Within DFT (PBEsol), monoclinic Nb₂TaRb₃O₉ (Cm, monoclinic) is found to have an average volume per atom of 13.3 Å^3/atom.
Within DFT (r2SCAN), trigonal Al₂NP (P3m1, trigonal) is found to have a formation enthalpy of -0.81 eV per atom.
Pb3WO5BrCl (Cmcm) (-3% biaxial strain in the (010) plane, other dimensions held) was studied in DFT (PBE) (remark: doubtful), where its electron effective mass equals 1.98 m_e.
Within MACE-MPA-0 (machine-learned potential), cubic TaSi (Fm3̄m, cubic) is found to have a bulk modulus B of 114 GPa.
Within PBE0@PBE, trigonal Mg₂CaSb₂ (P3̄m1, trigonal) is found to have a calculated band gap E_g of 1.94 eV.
Within DFT (PBE), orthorhombic TaOSe (Cmmm, orthorhombic) is found to have an average volume per atom of 16.8 Å^3/atom.
Within DFT (r2SCAN), monoclinic Sn₂GeSi₃N₈ (Pm, monoclinic) (under uniaxial strain of +1.2% in the [001] direction) is found to have an electron effective mass of 0.34 m_e.
hexagonal ScCuO₂ (P6₃/mmc, hexagonal) (lattice parameters set to CuGaO₂ values) was studied in MACE-MPA-0 (machine-learned potential), where its C44 equals 13.22 GPa and its ν (Hill average) equals 0.409.
tetragonal TiHfPb₂O₆ (I4/m, tetragonal) was studied in DFT (PBE) (remark: without LO-TO splitting), where its highest phonon wavenumber at q = 0 (without LO–TO splitting) equals 775 1/cm.
orthorhombic SnTiO₄ (Pnc2, orthorhombic) (under uniaxial strain of -0.8% in the [010] direction) was studied in DFT (PBE), where its static k value equals 22.5.
Within CHGNet 0.3.0 (machine-learned potential), monoclinic Zn₂MgBe₂O₅ (Cm, monoclinic) is found to have an average volume per atom of 9.9 Å^3/atom.
Within LAK, HfTa2C3 (P21/m) (remark: doubtful: it includes the strain energy of another functional's geometry) is found to have a formation enthalpy of -0.84 eV per atom.
cubic Ga₃Y (Pm3̄m, cubic) was studied in DFT (PBEsol), where its lowest Γ-point phonon frequency excluding acoustic modes (imaginary reported as negative) equals 91.99 1/cm.
orthorhombic Sc₅YN₆ (Pmmm, orthorhombic) (-3% (001) biaxial strain) was studied in DFT (PBEsol), where its elastic strain energy equals 32.74 meV atom⁻¹ and its ⟨σ_∥⟩ (tension positive) equals -15.33 GPa.
hexagonal ReBC (P6₃mc, hexagonal) was studied in DFT (PBE), where its average volume per atom equals 8.7 Å^3/atom.
monoclinic AlGa₂In₂P₅ (C2, monoclinic) (atomic ordering with Imm2 symmetry) was studied in DFT (PBEsol) (remark: doubtful: it relaxed to a cell whose proportions differ from the given one's by over 8%), where its average volume per atom equals 22.2 Å^3/atom.
Within DFT (r2SCAN), tetragonal AlIn₂P₂Sb (I4̄m2, tetragonal) (+1.5% (001) biaxial strain, out-of-plane dimension fixed) (remark: without LO-TO splitting) is found to have a highest phonon wavenumber at q = 0 (without LO–TO splitting) of 366 1/cm.
tetragonal NbRuPb₂O₆ (P4/mbm, tetragonal) was studied in DFT-LDA, where its mean density of states in a window of roughly ±0.4 eV centred on E_F equals 0.365 states/eV per atom, its spin polarization P close to the Fermi level equals -22.93 % and its largest local magnetic moment (spin contribution) equals 0.383 Bohr magnetons.
Within DFT (PBE), monoclinic Au₃Pd₂Pt₂Rh (P2/m, monoclinic) (-3% (001) biaxial strain) (remark: doubtful) is found to have a total magnetic moment per atom of 0.00 Bohr magnetons per atom.
SrNi2As2 (I4/mmm) (-2.4% biaxial strain in the (001) plane) was studied in MACE-MPA-0 (machine-learned potential), where its average volume per atom equals 18.0 Å^3/atom.
Within TPSS, tetragonal Hf₂SrBaO₆ (P4/mmm, tetragonal) (+2% (100) biaxial strain) is found to have a calculated band gap E_g of 3.61 eV.
Within DFT (PBE), high-temperature hexagonal CsCuCl3 (P63/mmc) (at 2 GPa) is found to have a unit cell dimension a of 7.057 Å, a c-axis length of 5.894 Å, a calculated density of 3.956 g/cm3, an average nearest-neighbor distance of 2.656 Å, a shortest Cl–neighbor distance in the first coordination shell of 2.437 Å and a maximum first-shell bond length around chlorine of 2.437 Å. In the lab, CsCuCl3 (α, P63/mmc) at ambient pressure shows a = 7.229, c = 6.149 Å (single crystal, 470 K, X-ray diffraction).
Within PBEsol+SOC, trigonal Cd₃S₂Se (P3̄m1, trigonal) (+1.5% (101̄0) biaxial strain) (remark: doubtful: it includes the strain energy of another functional's geometry) is found to have an elastic strain energy of 4.166 meV atom⁻¹.
A freestanding sheet of VOCl (in-plane ε_xx = ε_yy = -1.2%) was studied in DFT (PBEsol), where its work function Φ equals 5.12 eV.